Computed values

ωB97M-V/C-PCM//B3LYP-D4 gives the aqueous cleavage of the Si-O bond of Si(OH)3-OSi(NH2)3 (a cluster model of silicon oxynitride) by acid hydrolysis with H3O⁺ (3 further explicit waters, etchant at 1 mol/L, associative path) (remark: this method missed its lab check) a Gibbs energy barrier at 25 °C (largest rise from the reactants or any minimum reached first) of 104.1 kJ/mol and a log10 of the Eyring rate per bond in s⁻¹ (25 °C, 1 mol/L of etchant) of -5.4.
PBEsol predicts that a single gold adatom at the B-type step edge, with its triangular microfacet, on ruthenium (0001) has an energy at the step's foot relative to the terrace of -0.575 eV.
TASK gives an N vacancy near the Si3N4/GaN interface, polar faces of GaN (GaN(000-1)/a-Si3N4, N face, interface 2, 3.7 Å into a-Si3N4, site coordinated by 3 Si) (remark: one site in one model; includes a wider rearrangement of the stack; the carrier is trapped on other atoms nearby; not converged with the cell's size; the same calculation in HSE06 missed its lab check) an effective correlation energy U (charge +1) of 0.98 eV and an effective correlation energy U (charge 0) of -0.06 eV.
r²SCAN+rVV10//rev-vdW-DF2 predicts that the reaction Al(Cp)* → Al* + (Cp)* on Al-terminated NiAl(100) (remark: this method puts whole depositions too far uphill; an adsorbate's ring lies on the surface, and has nearly left its metal) has a reaction energy (each species adsorbed separately) of -1.11 eV.
rev-vdW-DF2 gives solid C16H41N3Si3 (SMILES CC(C)N=C(N(C(C)C)[Si](C)(C)C)N([Si](C)(C)C)[Si](C)(C)C) (molecular crystal, space group P-1, 2 formula units per primitive cell) (remark: this method missed its lab check on differences between like compounds; melting and decomposition are ignored; this functional's sublimation energies depend on the pseudopotentials) a log10 of the vapor pressure in Pa (25 °C) of -3.4, a log10 of the vapor pressure in Pa (100 °C) of 0.6, a log10 of the vapor pressure in Pa (150 °C) of 2.4, a log10 of the vapor pressure in Pa (200 °C) of 3.9 and a sublimation temperature at a vapor pressure of 1 Torr of 414 K.
HSE06 on r²SCAN geometries gives Ir_i in amorphous SrTiO3 (ensemble mean over amorphous models, lowest-energy site in each) (remark: not checked against measurements; a learned potential made the glass) a transition level above valence band (+3/+2) of 2.19 eV, a transition level above valence band (+2/+1) of 2.29 eV and a transition level above valence band (+1/-1) of 3.42 eV.
rev-vdW-DF2 predicts that an ordered monolayer of the phosphonic acid C4H11O3P (R-PO(OH)2 → RPO3* + H2, R = butyl) on bare Au(111) surface (Γ = 4.58 molecules nm⁻², 1/cell) (remark: this kind of calculation missed its lab check; such changes were mostly too negative; without the herringbone reconstruction) has a change in work function on coating of -0.06 eV.
r²SCAN+rVV10//rev-vdW-DF2 gives the reaction ScI3* + Al* → ScI2* + AlI* on Al/Sc-terminated Al3Sc(111) precovered with 16.4 Al per nm² (simulation cell of 1.16 nm² in the surface plane) (remark: the same calculation in rev-vdW-DF2 missed its lab check on clean surfaces' barriers; the surface itself rearranges; the layer rearranges into a lower form than its reference; an adsorbed state may be short-lived; a lower minimum lies just before the saddle) an activation barrier from the separately adsorbed reactants of 0.54 eV.
HSE06 + one-dimensional multiphonon theory gives palladium replacing gallium (Pd(Ga)) in CuAu-type In0.5Ga0.5As (net spin moment: 1 μB for charge 0, 0 μB for charge -1) (remark: other routes probably dominate; such values missed their lab check badly, and real capture can be far faster) a direct multiphonon capture cross-section at 300 K (electron capture at charge 0) of 5.9e-21 cm², a direct multiphonon capture cross-section at 150 K (electron capture at charge 0) of 2.8e-21 cm², a direct multiphonon capture cross-section at 450 K (electron capture at charge 0) of 8e-21 cm², a direct multiphonon capture coefficient at 300 K (electron capture at charge 0) of 3.5e-13 cm³/s and an activation energy of the capture cross-section near 300 K (electron capture at charge 0) of 0.02 eV.
DD-PBE0 on r²SCAN geometries gives Ir_i in amorphous Hf2Si2O5N2 (charge state q = +2, electron chemical potential at midgap, average over the cells' most stable sites) (remark: not checked against measurements; a learned potential made the glass) a solution energy (against a free Ir atom) of -2.90 eV.
r²SCAN+rVV10 predicts that InMe3 adsorbed on fluorinated monoclinic ZrO2(001), with 7.5 bridging F per nm² (molecular adsorption, coverage 0.93 nm⁻²) has a deformation energy of the surface of 0.46 eV, a deformation energy of the adsorbate of 0.75 eV, an interaction energy of the deformed adsorbate and surface of -2.33 eV and a nonlocal dispersion term of the adsorption energy of -0.43 eV.
harmonic transition-state theory on optB88-vdW//rev-vdW-DF2 gives the dissociation of SiH3CH3* into SiH2CH3* and H* on the Si-terminated C54 TiSi2(111) surface precovered with 17.6 Ti atoms/nm² (simulation cell of 1.36 nm² in the surface plane) (remark: the same calculation in rev-vdW-DF2 missed its lab check on clean surfaces' barriers; the program warned about an electronic state) a log10 of the reaction probability per collision from the gas (300 °C) of 0.0.
HSE06 predicts that the vacancy–indium complex (V(Ga)–In(Ga)) in wurtzite GaN (P63mc, No. 186) (spin-polarized, total moment 2 μB at charge state -1 and 1 μB at charge state -2, not the lowest-energy structure but a metastable one at charge state -2) (remark: the carrier changes its orbital on the way; from an extrapolated curve; such barriers missed their lab check, and real ones can be far lower) has a classical capture barrier from the configuration-coordinate curves (electron capture at charge -1) of 0.23 eV and a classical capture barrier from the configuration-coordinate curves (hole capture at charge -2) of 1.38 eV.
r2SCAN predicts that the vacancy–barium complex (V(O)–Ba(Hf)) in monoclinic HfO2 (O site in a shell of 3 Hf, mean radius 2.08 Å, charge states +1 and 0 with net moments of 1 μB and 0 μB respectively) (remark: one charge is never the lowest (negative U); such values missed their lab check) has an effective phonon energy (charge +1, along the +1/0 configuration coordinate) of 22 meV, a relaxation energy (charge 0, from the geometry of charge +1) of 1.10 eV, a Huang Rhys factor (charge 0, from the geometry of charge +1) of 30, an effective phonon energy (charge 0, along the +1/0 configuration coordinate) of 30 meV and an emission width at 0 K (electron capture at charge +1) of 0.56 eV.
r²SCAN+rVV10 predicts that a Cl atom (bonded to Ge of the surface) of the adsorbed product of the step TiCl4 → TiCl3* + Cl* on clean Ge(100)-p(2×2) surface with asymmetric dimers (adsorbed at a surface density of 0.78 × 10¹⁴ per cm²) (remark: the product may have lower forms) has a bond length Cl-Ge (to the surface) of 2.19 Å and a height above the adsorbate-free surface's top heavy atom of 1.5 Å.
RPBE//rev-vdW-DF2 predicts that SiH2I2* dissociation into SiH2I* and I* on Si-terminated TaSi2(10-12) with 7.9 preadsorbed Br atoms per nm² (simulation cell of 1.53 nm² in the surface plane) (remark: the layer has a lower arrangement that the search missed; the surface itself rearranges; the layer rearranges into a higher form than its reference, and a lower one may exist; may include a further rebuilding of the surface; only an estimate, as no saddle converged) has an energy of the transition state relative to the gas-phase reactant of 4.00 eV.
G0W0@ωB97X-D3(BJ)//ωB97X-D3(BJ) predicts that gaseous ZnCpEt (name: (cyclopentadienyl)(ethyl)zinc) (remark: not checked against measurements) has a binding energy of occupied level 2 (counted from the highest, with levels of like energy grouped) of 9.4 eV, a binding energy of occupied level 3 (counted from the highest, with levels of like energy grouped) of 12.1 eV, a binding energy of occupied level 4 (counted from the highest, with levels of like energy grouped) of 12.5 eV, a binding energy of occupied level 5 (counted from the highest, with levels of like energy grouped) of 13.1 eV, a binding energy of occupied level 6 (counted from the highest, with levels of like energy grouped) of 13.8 eV and a binding energy of occupied level 7 (counted from the highest, with levels of like energy grouped) of 14.0 eV.
LAK on r²SCAN geometries gives an O atom (bonded to 3 Ga; 2.99 Å from the defect) at an O vacancy (charge 0; the missing O was bonded to 3 Ga; nearest metals Ga at 1.5 Å, Ga at 1.5 Å, Ga at 2.0 Å, Ga at 3.2 Å and Zn at 3.3 Å) in amorphous oxide of Ga and Zn in the atomic ratio 5:1 (remark: such values missed their lab check; a learned potential made the glass) a quadrupole coupling C_Q of ¹⁷O of 4.03 MHz.
r²SCAN on r²SCAN+rVV10 geometries predicts that intact adsorbed GaMe on low-cristobalite SiO2 (101) facet terminated by single silanols at 4.9/nm² (adsorbed at a surface density of 0.61 × 10¹⁴ per cm²) (remark: at best metastable, as a reacted form is lower) has a shift of the vacuum level by the adsorbate (relative to the adsorbate-free surface) of 0.00 eV.
ωB97M-V/C-PCM//B3LYP-D4 gives the aqueous cleavage of the Ge-Ge bond of GeH3-GeH3 (a cluster model of germanium) by HF2⁻ with NH4⁺ (reactants plus 3 explicit H2O, preformed etchant complex conc. 1 M, direct non-adduct route) (remark: this method missed its lab check; the change with temperature is unreliable; ωB97M-V's barriers for Ge and SiGe are far above those from measured etch rates) a log10 of the Eyring rate per bond in s⁻¹ (80 °C, 1 mol/L of preassociated etchant) of -11.3.
binary-encounter-Bethe (BEB) theory on G0W0 levels//ωB97X-D3(BJ) predicts that gaseous Ti(NMe2) (name: (dimethylamido)titanium) (remark: not checked against measurements; a ground state's spin is unsure) has a total electron-impact ionization cross section at 50 eV of 14.1 Å², a total electron-impact ionization cross section at 70 eV of 14.5 Å², a total electron-impact ionization cross section at 100 eV of 13.9 Å², a total electron-impact ionization cross section at 200 eV of 10.9 Å², a total electron-impact ionization cross section at 500 eV of 6.40 Å² and a total electron-impact ionization cross section at 1000 eV of 3.88 Å².
G0W0@ωB97X-D3(BJ)//ωB97X-D3(BJ) gives gaseous BMe2(NH2) (name: aminodimethylborane) (remark: not checked against measurements) a binding energy of occupied level 9 (counted from the highest, with levels of like energy grouped) of 22.0 eV, a binding energy of occupied level 10 (counted from the highest, with levels of like energy grouped) of 22.7 eV and a binding energy of occupied level 11 (counted from the highest, with levels of like energy grouped) of 27.3 eV.
ωB97M-V with measured sublimation enthalpies and rev-vdW-DF2's formation energy of the solid predicts that the reaction 2 Ni(iPr-dad)2(g) + SiHCl3(g) + 13 H2(g) → Ni2Si(s) + 16 C2H4(g) + 3 HCl(g) + 8 NH3(g) (iPr-dad: 1,4-diisopropyl-1,4-diazabutadiene) (remark: this method missed its lab check) has a reaction enthalpy at 298 K of 4.57 eV.
r²SCAN+rVV10 gives the band of the Al-O stretch of OH bonded to two Al and Hf (one mode per cell) at the reacting site before the step O-HfCl3* + H2O → O-HfCl2(OH)* + HCl (earlier: HfCl4 binds at O-H and loses Cl as HCl) on hydroxylated α-Al2O3(0001), with 15.3 bridging OH per nm² (1.4 nm² cell) a mean length of the stretching bonds of 1.861 Å and a Cartesian force constant between the bond's two atoms (along the bond) of 7.0 eV/Å².
HSE06 on r²SCAN geometries gives a Zn atom (bonded to 4 O at 1.87 to 2.27 Å) in amorphous oxide of Ga and Zn in the atomic ratio 1:5 (pristine, quenched model 7) (remark: such values missed their lab check; a learned potential made the glass) a quadrupole coupling C_Q of ⁶⁷Zn of 39.6 MHz.
DD-r²SCAN + one-dimensional multiphonon theory with HSE06 coupling gives a vacancy of O next to interstitial H in HfZrO4 (Pc) (on the O site with 1 Hf + 2 Zr neighbours at a mean 2.11 Å, net spin 0 μB at charge -1 and 1 μB at charge -2, in a metastable form at charge -1) (remark: a lower electronic state was found; such values missed their lab check badly, and real capture can be far faster) a direct multiphonon capture cross-section at 300 K (electron capture at charge -1) of 2.3e-16 cm².
HSE06 gives a Si vacancy near the interface of Hf0.5Zr0.5O2/SiO2 on Si (001) (Si region, 7.2 Å from its upper (001) boundary with SiO2 (interface no. 1), 4 Si in the site's first coordination shell) (remark: one site in one model; this method missed its lab check) an isotropic Si-29 hyperfine coupling of the atom with the most spin (charge state +1) of -296.9 MHz.
r²SCAN+rVV10 gives Ta(NtBu)(NEt2)3 adsorbed on a free monolayer of WSe2 (molecular adsorption, coverage 0.66 nm⁻²) (remark: not checked against measurements) an adsorption energy (negative if bound) of -1.01 eV.
LDA on r²SCAN+rVV10 geometries predicts that an orthorhombic (Pca2_1) HfO2(001) ferroelectric capacitor with Ti-terminated TiN(111) electrodes at zero bias (8 cation planes thick, rock-salt TiN strained to fit the film, abrupt single-domain model, polarization counted from cubic fluorite, with 1 O removed for each outermost cation at its top interface, polarized toward the top interface) (remark: not checked against measurements; electrons in the film probably pin an interface's barrier) has a shift of the top interface's electron barrier from the stoichiometric interface's of -0.73 eV.
r2SCAN predicts that ZnO (P63mc) with Ta on 1.39% of the Zn sites (5.9×10²⁰ cm⁻³) (periodic array of neutral dopants, at the undoped r2SCAN lattice, site symmetry 3m, no spin-orbit coupling) (remark: the same calculation in HSE06 missed its lab check; another form is close in energy, and other methods may prefer it) has a Fermi level above the valence band edge of 2.259 eV, a rise of the absorption edge of 1.114 eV, an optical effective mass of the electrons of 0.451 m_e and a unscreened plasma energy of 1.34 eV.
r2SCAN predicts that the nitrogen–germanium complex (N(O)–Ge(La)) in hexagonal La2O3 (P-3m1, No. 164) (charge 0, at a 4-fold site of O, C1 but nearly Cs symmetry, further mode above the host's phonon bands: the highest of 2, largest on an O with 1 Ge, 3 La, 5 O and 1 N as neighbours) has a harmonic wavenumber of 656 cm-1.
r2SCAN predicts that the oxygen–magnesium complex (O(As)–Mg(Ga)) in zinc-blende AsGa (F-43m, No. 216) (charge -2, Cs symmetry, local vibrational mode: the 3rd highest of 3) has an isotope shift of the harmonic wavenumber (¹⁸O in place of ¹⁶O at the defect's O) of -1.7 cm-1 and an isotope shift of the harmonic wavenumber (²⁶Mg in place of ²⁴Mg at the defect's Mg) of -5.4 cm-1.